[HSE06] zircon-type hafnium silicate, Rh atom occupying a Si lattice site (Rh(Si)): highest stable charge = 2 e, lowest stable charge = -5 e
[PBEsol] vacancy-compensated Mg-doped Pca2₁ Hf₀.₇₅Zr₀.₂₅O₂, Mg on 3.12% of cation sites and vacancies on 1.56% of O sites, stress-free, one quasi-random Hf23Zr8MgO63 cell, uniform polarization reversal with oxygen crossing the cation planes, through Pbcm (remark: the same calculation in r2SCAN+rVV10 missed its lab check; real films switch at far lower fields): intrinsic coercive field from the path's steepest slope (forward) = 16.7 MV/cm, intrinsic coercive field from the path's steepest slope (backward) = 16.9 MV/cm
[PBEsol + non-self-consistent spin-orbit coupling on rescaled r2SCAN geometries] TaC [Fm-3m], free-standing 2.23 nm thick (100) film, 10 atomic layers, 300 K, current along [001] (remark: not checked against measurements): ballistic conductance per width (Fermi level shifted by -0.2 eV) = 23.2 G₀/nm, ballistic conductance per width (Fermi level shifted by -0.1 eV) = 23.8 G₀/nm, ballistic conductance per width (Fermi level shifted by +0.1 eV) = 26.3 G₀/nm, ballistic conductance per width (Fermi level shifted by +0.2 eV) = 30.3 G₀/nm
[r2SCAN ΔSCF on r2SCAN+rVV10 geometries] monoclinic HfO₂(1̄11) hydroxylated to 2.3 bridged and 2.3 terminal OH groups/nm², surface O atom (bonded to H and Hf, and to Si of the adsorbate; 0.2 Å above the adsorbate-free surface's top heavy atom) beside intact adsorbed SiF2, coverage 0.76 per nm² (remark: its lab check passed, but had no case like this): core-level O 1s binding energy (from the vacuum level of the adsorbate-free surface, calibrated to one measured line) = 538.25 eV, core-level O 1s binding-energy shift (relative to the substrate's own line) = 3.04 eV, initial-state part of the O 1s shift (relative to the substrate's own line) = 1.64 eV, final-state (screening) part of the O 1s shift (relative to the substrate's own line) = 1.40 eV
[r2SCAN+rVV10] unpassivated Ir(111) surface, reaction MoCl5 → MoCl4* + Cl* (dissociative adsorption), 1.02 nm² cell (remark: this method missed its lab check on barriers): activation barrier (from the adsorbed state) = 0.12 eV, transition-state energy (relative to the separated reactants) = -4.04 eV, reverse barrier = 0.36 eV
[LAK on r2SCAN geometries] amorphous InGaZnO_x (In/Ga/Zn molar ratio 2/1/3), O atom (bonded to 1 In, 1 Ga and 2 Zn at 1.82 to 2.14 Å), defect-free, quenched sample 5 (remark: such values missed their lab check; a learned potential made the glass): quadrupole coupling C_Q of ¹⁷O = -1.78 MHz
[HSE06] HZO [Pc, #7], H–vacancy complex (Hᵢ–V(O)), on the O site with 2 Hf + 2 Zr neighbours at a mean 2.19 Å, net spin 1 μB at charge 0 and 0 μB at charge -1, in a metastable form at charge 0 (remark: one charge is never the lowest (negative U); such energies were too low in their lab check): vertical photoionization energy (electron release from charge -1) = 1.94 eV
[ωB97X-D3(BJ)] gas-phase reaction between RuOF₄ and SiF₂ yielding the insertion product RuO(SiF₃)F₃ (remark: a species has a lower, rearranged form): Ru-F distance (broken bond, in the product) = 3.27 Å, Ru-F Mayer bond order (broken bond, in the product) = 0.00, Ru-Si distance (new bond in the product) = 2.39 Å, Ru-Si Mayer bond order (new bond in the product) = 0.83, Si-F distance (new bond in the product) = 1.57 Å, Si-F Mayer bond order (new bond in the product) = 1.23
[r2SCAN molecular dynamics] ML WS₂, one impact of a neutral 15 eV Ar atom, incident along the normal, aimed at a point 0.1 Å from the highest atom, which is S, on a line that passes 0.10 Å from S at the top and 1.73 Å from W 1.6 Å below the top, slab at 0 K, depths below the host's highest atom, negative above it (remark: one trajectory, not a mean): depth of the projectile (at 81.5 fs) = -1.92 Å, depth of the projectile (at 96.8 fs) = -2.57 Å, depth of the projectile (at 110.6 fs) = -3.22 Å
[r2SCAN+rVV10] noncrystalline SiO₂ surface with 4.1 OH per 100 Å², etch step (*O)3SiF + HCl(g) + NH3(g) → (*O)2SiClF + *OH + NH3(g) (HCl breaking the Si-O back bond, with NH3 as the proton's relay), at the Si that starts bonded to F at 1.58, O at 1.60, O at 1.61 and O at 1.63 Å, whose 1.63 Å bond breaks, 1.45 nm² cell (remark: not checked against measurements; one patch of a glass that a learned potential made; one site of one small amorphous model; the reference surface relaxed to a lower form; the surface is metastable, as it has a lower form): reaction energy (from the separated reactants to the separated products) = -0.70 eV, reaction energy (from the separated reactants to the separated products, at the best site found) = -0.75 eV, reaction energy (from the separated reactants to the adsorbed products, before desorption) = -1.68 eV, desorption energy of the gaseous product = 0.98 eV
[PBEsol] rhodium [Fm3̄m, #225], (5 3 1̄) face, unreconstructed, vicinal to (110) (remark: not checked against measurements): surface energy = 3.00 J/m²
[rev-vdW-DF2//r2SCAN+rVV10] initially bare 4H-SiC(112̄0) after adsorption of 18.6 F per nm², reaction F(g) → F(surface), 1.07 nm² cell (remark: r2SCAN+rVV10 missed its lab check on metals; a rebuilt layer, which a real surface needn't reach): mean reaction energy (from zero up to this coverage) = -5.19 eV
[ωB97M-V/SMD//B3LYP-D4] intermediate in the aqueous cleavage of the Si-O bond of Si(CH3)2(OH)-OSiH3 (a cluster model of a low-k organosilicate) by F⁻ with NH4⁺, 3 further explicit waters, etchant at 1 mol/L, its parts already together, associative path; at this point: adduct: Si-O Wiberg bond order (bond to the leaving group) = 0.51, intrinsic atomic orbital charge on the central Si = 1.68 e, intrinsic atomic orbital charge on the leaving O = -1.02 e, Si-F Wiberg bond order (new bond) = 0.35
[PBEsol on r2SCAN+rVV10 geometries] a free-standing (100) film of 8 cation layers cut from rock salt (Fm-3m) ZnO, 2×2 cell, with 4 H2O taken up on each face per 36 Å² cell (remark: the same calculation in r2SCAN+rVV10 missed its lab check): surface energy (mean of both faces, relative to the crystal and free H2O at 0 K) = -0.65 J/m², energy change from the bare film (per H2O taken up, negative if favorable) = -0.782 eV
[r2SCAN+rVV10//rev-vdW-DF2] CH2OH adsorbed on Ru(0001) precovered with 1.3 (Cp) per nm², 1.59 nm² cell (remark: the same calculation in rev-vdW-DF2 missed its lab check on clean surfaces; the clean surface's cell may differ in width): change in adsorption energy from the clean surface (positive if weaker) = 0.07 eV
[LAK on r2SCAN geometries] amorphous InGaZnO_x (In/Ga/Zn molar ratio 3/1/2), H atom (neighbours In at 1.79 Å (which has 4 O), In at 2.10 Å (5 O); nearest O at 2.51 and 2.58 Å) at an O vacancy holding two H (charge 0; as two H on metals; the missing O was bonded to 4 In; nearest metals In at 2.1 Å, In at 2.2 Å, In at 2.5 Å, In at 2.5 Å and Ga at 3.6 Å) (remark: such values missed their lab check, which had only other elements; a learned potential made the glass): quadrupole coupling C_Q of ²H = 0.056 MHz, field-gradient asymmetry η = 0.27
[rev-vdW-DF2//r2SCAN+rVV10] GaF₃ in the amorphous phase, ligand transfer F* + Si(CH3)4 → CH3* + SiF(CH3)3, which hands CH3 to a top Ga atom (originally bonded to 5 F), 1.39 nm² cell (remark: r2SCAN+rVV10 missed its lab check on barriers; one site of one small amorphous model; the product has a lower form): overall barrier (largest rise from any state to a later one, desorption included) = 1.08 eV
[PBEsol on HSE06 geometries] α-alumina [R3̄c, #167], Mn atom occupying an Al lattice site (Mn(Al)), charge 0, spin 2, about C1 symmetry, nucleus: Mn with 6 O at 1.88 to 2.08 Å, part of the defect and with the most spin (remark: not checked against measurements): quadrupole coupling eQVzz/h of ⁵⁵Mn = 68.6 MHz
[RPBE//rev-vdW-DF2] elementary reaction AlH2(Cp)* → AlH₂* + (Cp)* at the Al/Co-terminated (110) face of CoAl (remark: an adsorbate's ring lies on the surface, and has nearly left its metal; the program warned about an electronic state): activation barrier from the adsorbed reactant = 0.48 eV
[PBEsol] cobalt [P6₃/mmc, #194], in shear on (0001) along [2-1-10], other stresses relaxed (remark: this method missed its lab check; in PBEsol an instability sets in before the peak): ideal shear strength (first peak of the true stress) = 10.5 GPa, ratio of the ideal strength to the shear modulus = 0.093
[r2SCAN] iridium interstitial in amorphous CaMgSi₂O₆, charge +2, mean over cells' lowest sites (remark: this method missed its lab check; a learned potential made the glass): distance from Ir to its nearest atom = 1.99 Å
[r2SCAN] InAs [F-43m], in biaxial tension in (100), equal strains in the plane, free along its normal: distance between the In-As neighbours that the load stretches most (at 0% biaxial strain) = 2.646 Å, distance between the In-As neighbours that the load stretches most (at 0.8% biaxial strain) = 2.652 Å, distance between the In-As neighbours that the load stretches most (at 2% biaxial strain) = 2.662 Å, distance between the In-As neighbours that the load stretches most (at 4% biaxial strain) = 2.678 Å, distance between the In-As neighbours that the load stretches most (at 6% biaxial strain) = 2.695 Å, distance between the In-As neighbours that the load stretches most (at 8% biaxial strain) = 2.712 Å
[HSE06 on r2SCAN geometries] amorphous In-Ga-Zn oxide (In:Ga:Zn = 3:1:1), O atom (bonded to 2 In and 2 Zn; 3.27 Å from the defect) at an O vacancy with one H 3.6 Å away (charge -1; as H on metal; the missing O was bonded to 2 In and 1 Zn; the metals nearest to the vacant site are In at 1.6 Å, In at 2.1 Å, In at 2.2 Å, Zn at 2.6 Å and Zn at 3.1 Å) (remark: such values missed their lab check; a learned potential made the glass; it may ionize in a larger cell; metals trap two of the electrons, and in HSE06 such forms are almost never as stable as charge +1): quadrupole coupling C_Q of ¹⁷O = -2.76 MHz
[HSE06 on r2SCAN geometries] amorphous Ga-Zn-O with Ga:Zn = 1:1, O atom (bonded to 2 Ga; 3.99 Å from the defect) at an O vacancy holding one H (charge -1; as H on metal; the missing O was bonded to 2 Ga and 1 Zn; nearest metals Zn at 1.7 Å, Ga at 1.7 Å, Ga at 2.1 Å, Zn at 3.4 Å and Ga at 3.5 Å) (remark: such values missed their lab check; a learned potential made the glass; metals trap two of the electrons): quadrupole coupling C_Q of ¹⁷O = -6.34 MHz